First-principles data

4H-SiC [P63mc], vacancy of C next to interstitial H, 4H polytype, charge +1, Cs symmetry, atom: the defect's H, with 2 Si as neighbours by r²SCAN (remark: may depend on the cell's size and k-points) => highest single-atom vibrational wavenumber with all other atoms frozen 1588 1/cm, single-atom vibrational frequency along the axis of intermediate stiffness with all other atoms frozen 897 1/cm, lowest principal Einstein frequency of the atom with the rest of the lattice held fixed 885 1/cm
c-silicon, boron–sulfur defect pair (B_Si–S_Si), charge +1, C3v symmetry, atom: the defect's B, with 3 Si as neighbours by r²SCAN => highest single-atom vibrational wavenumber with all other atoms frozen 626 1/cm, single-atom vibrational frequency along the axis of intermediate stiffness with all other atoms frozen 623 1/cm, lowest principal Einstein frequency of the atom with the rest of the lattice held fixed 331 1/cm
alpha-quartz SiO2 [P3221], C on O's site next to C on Si's site, charge 0, C1 symmetry, atom: the defect's C nearest to C, with 1 C, 1 O and 1 Si as neighbours by r²SCAN => highest single-atom vibrational wavenumber with all other atoms frozen 1192 1/cm, single-atom vibrational frequency along the axis of intermediate stiffness with all other atoms frozen 966 1/cm, lowest principal Einstein frequency of the atom with the rest of the lattice held fixed 452 1/cm
beta-silicon nitride [P6_3/m], hafnium–phosphorus defect pair (Hf_Si–P_Si), charge -3, C1 symmetry, atom: the defect's P, with 2 N as neighbours by RPBE at r2SCAN's lattice (remark: further local modes may be missing) => highest single-atom vibrational wavenumber with all other atoms frozen 395 1/cm